Simulation summary

According to GGA-PBEsol, an UPt2Sn(11-20) slab (P63/mmc) (4.1 Å slab) has a surface energy of 1.44 J m⁻².
According to optPBE-vdW, a neutral S_i center in TaW3S2Se6 (P-6m2) (48-atom supercell) has a DOS near EF (about ±0.4 eV) of 0.193 states/eV per atom.
According to LDA, CaZnAsCl (R-3m) has an effective mass of electrons of 0.14 m0.
According to r²SCAN, Mg2Y3In (P-3m1) has an average volume per atom of 27.0 Å³/atom.
At the GGA-PBEsol level, AgCuF3 (Pnma) shows a unit-cell edge length a of 5.543 angstrom, a length of lattice vector b of 7.886 angstrom, a c-axis lattice parameter of 5.523 angstrom, a density ρ of 6.284 g cm⁻³, an average nearest-neighbor distance of 2.085 angstrom and a smallest interatomic separation of 2.003 angstrom.
According to GGA-PBEsol, a neutral Va_Hf center (site 5 of 6) in Hf6NbC4N3 (Cm) (vs. pure elements, 42 atoms/cell) has a formation energy E_f of 6.02 eV.
At the GGA-PBEsol level, HfIrIn (P-62m) shows a formation energy from the elements of -0.59 eV atom⁻¹.
At the HSE level, a Mn_Ga center (site 3 of 4) in ordered In0.2Ga0.8N (Cm) (1/12 substitution) shows a net magnetic moment of the simulation cell (spin only) of 4 μ_B and a highest spin magnetic moment among all atomic sites of 3.740 μ_B.
According to r²SCAN, a neutral Fe_Ga center in Mn3Fe3Ga2 (Pmmm) (vs. pure elements, 32 atoms/cell) (remark: doubtful) has a formation energy E_f of 1.10 eV.
According to HSE12, KSn2I5 (Fmmm) has a theoretical widest DOS gap near the Fermi level EF of 2.317 eV and a theoretical occupied-unoccupied gap of 2.317 eV.
At the r²SCAN level, an In_Sn center (site 2 of 2) in PbSn2HgTe4 (P2/m) (x_In = 25%) shows a DOS near EF (about ±0.4 eV) of 0.364 states/eV per atom.
According to BEEF-vdW, ScZr4In (C2/m) has a DOS near EF (about ±0.4 eV) of 1.183 states/eV per atom.
At the MACE-MPA-0 (machine-learned potential) level, an ordered Hf0.5Zr0.5B2(11-20) slab (P6/mmm) (6.3 Å slab) shows a surface energy of 3.01 J m⁻².
At the r²SCAN+SOC level, a neutral Va_Au center (10-fold site) in Au6Cu (P4/mmm) (supercell of 28 atoms, under copper-rich conditions) (remark: doubtful: it includes the strain energy of another functional's geometry) shows a formation energy E_f of 1.13 eV.
At the r²SCAN level, an ordered RuGe0.2Si0.8(110) slab (P4/mmm) (4.1 Å slab) shows a surface energy of 1.81 J m⁻².
According to GGA-PBEsol, a RbMgSb(100) slab (P4/nmm) (7.3 Å slab) has an electron affinity of 2.91 eV.
At the HSE level, a (100) film of K2CdGeSe4 (about 8 Å thick (on the ordered crystal's own axes), with Te for the outermost Se) shows a theoretical energy band gap of 2.29 eV.
According to r²SCAN, HfZrMoIr (F-43m) has a DOS near EF (about ±0.4 eV) of 0.754 states/eV per atom.
At the HISS level, ordered PtSe1.5Te0.5 (P1) shows a DOS near EF (about ±0.4 eV) of 0.182 states/eV per atom.
According to r²SCAN, a neutral F_i center in cubic perovskite SrSiO3 (40-atom supercell) has a max. displacement of host atoms of 1.195 angstrom.
According to HSE, the (100) surface of Cs2NiBr5 (I4mm) (11.3 Å film) has a theoretical energy band gap of 0.93 eV.
At the HSE level, a Zr3Co2PtAl3(10-10) slab (P-62m) (6.0 Å slab) shows a DOS near EF (about ±0.2 eV) of 0.792 states/eV per atom.
According to GGA-PBEsol, a ScAuZnIn(110) slab (F-43m) (4.7 Å slab) has a surface energy of 1.04 J m⁻².
At the HSE level, Se substituting for S (site 1 of 2) in Bi2S3O12 (C2/c) (1 in 6) (remark: doubtful: it includes the strain energy of another functional's geometry) shows a substitution energy of 3.39 eV.
At the GGA-PBEsol level, a N_Te center in Bi2O2Te (I4/mmm) (1/5 substitution) (remark: doubtful: a missing or small moment may come from starting with too little spin, or none) shows a DOS near EF (about ±0.4 eV) of 0.267 states/eV per atom.
According to r²SCAN, an ordered Mg0.5Zn0.5S(001) slab (Pnma) (13.7 Å slab) has an electron affinity of 3.09 eV.
According to r²SCAN+rVV10+SOC, a Hf2PbC MAX phase(11-20) slab (6.7 Å slab) (remark: doubtful: it includes the strain energy of another functional's geometry) has a surface energy of 2.22 J m⁻².
According to LDA, a neutral Sn-on-Zr antisite in a sheet of ZrSnS4 (36-atom cell, from the pure elements) (remark: doubtful: it includes the strain energy of another functional's geometry) has a formation energy E_f of 4.04 eV.
At the HSE level, Ca6ZrSe8 (I4/mmm) shows a theoretical widest DOS gap near the Fermi level EF of 2.569 eV and a theoretical occupied-unoccupied gap of 2.569 eV.
At the LDA level, a Mo_Ge center in L12 Ni3Ge (x_Mo = 11.1%) shows a DOS near EF (about ±0.4 eV) of 0.628 states/eV per atom.
At the LDA level, a RbGaSbH(11-20) slab (P3m1) (6.5 Å slab) (remark: doubtful: it includes the strain energy of another functional's geometry) shows a surface energy of 0.54 J m⁻².
At the r²SCAN+D3(BJ)-ATM level, an ordered CdS0.5Se0.5(100) slab (Pmmn) (5.8 Å slab) shows a DOS near EF (about ±0.2 eV) of 0.217 states/eV per atom.